{"compound": "triclinic ZrSe2Br2", "space_group": "P-1, no. 2", "system": "sheet, 1 layer", "method": "HSE06+D3", "ionization potential [eV]": 6.5}
{"compound": "orthorhombic ordered Hf0.25Ti0.75O2", "space_group": "C222, no. 21", "method": "r2SCAN", "calculated largest energy gap near the Fermi level [eV]": 2.698, "calculated energy gap between occupied and unoccupied states [eV]": 2.698}
{"compound": "monoclinic ordered WTe0.75S1.25", "space_group": "Cm, no. 8", "method": "rVV10", "compression modulus [GPa]": 49}
{"compound": "tetragonal Ru4WTi5", "space_group": "P4/mmm, no. 123", "method": "PET-OMAD-S (machine-learned potential)", "lowest Γ-point phonon frequency excluding acoustic modes (imaginary reported as negative) [1/cm]": 59.54}
{"compound": "tetragonal MnMgGe", "space_group": "P4/nmm, no. 129", "system": "(100) face, 9.6 Å film", "method": "MACE-MPA-0 (machine-learned potential)", "E_surf [J m⁻²]": 1.1}
{"compound": "orthorhombic Ni5PdFe2", "space_group": "Pbam, no. 55", "method": "r2SCAN", "V/N [Å^3/atom]": 11}
{"compound": "Ba2CaCu2ZnO6", "space_group": "P4/mmm", "method": "PBEsol", "V/N [Å^3/atom]": 15}
{"compound": "monoclinic ZrHfS2Se2", "space_group": "P2/m, no. 10", "system": "Hf_i (q = 0) center, 24-atom cell, from the pure elements", "method": "optB86b-vdW", "remark": "doubtful: it includes the strain energy of another functional's geometry", "formation energy [eV]": -1.7}
{"compound": "tetragonal GaAg2CaS4", "space_group": "I-42m, no. 121", "method": "HSE06", "DOS near EF (about ±0.2 eV) [states/eV per atom]": 0.239}
{"compound": "Ga3Al2Sb5", "space_group": "C2", "system": "(100) surface, 4.8 Å film", "method": "HISS", "ionization potential [eV]": 4.7}
{"compound": "monoclinic PbK2SeTe", "space_group": "P21/m, no. 11", "system": "(010) face, 9.0 Å film", "method": "r2SCAN", "calculated minimum direct band gap [eV]": 2.131}
{"compound": "trigonal Al3NiPt2Hf3", "space_group": "P31m, no. 157", "system": "Ni_Pt (q = 0) center, 27-atom cell", "method": "AM05", "DOS near EF (about ±0.4 eV) [states/eV per atom]": 0.401}
{"compound": "orthorhombic Hg2MgTe3", "space_group": "Cmc21, no. 36", "system": "(100) face, 6.9 Å film", "method": "PBEsol", "CBM depth below vacuum [eV]": 3.8}
{"compound": "YBO2Se", "space_group": "Cmc21", "method": "PBEsol", "θD^el [K]": 278.0}
{"compound": "triclinic VTa7C8", "space_group": "P-1, no. 2", "system": "v_C (q = 0) center (site 1 of 4), 32-atom cell", "method": "r2SCAN", "average nearest-neighbor outward relaxation at the defect site [Å]": 0.035, "maximum atomic displacement in the host lattice [Å]": 0.109}
{"compound": "trigonal Ga2Cu2ScMg", "space_group": "P-3m1, no. 164", "system": "(11-20) face, 10.6 Å film", "method": "PET-OMat-S (machine-learned potential)", "E_surf [J m⁻²]": 1.3}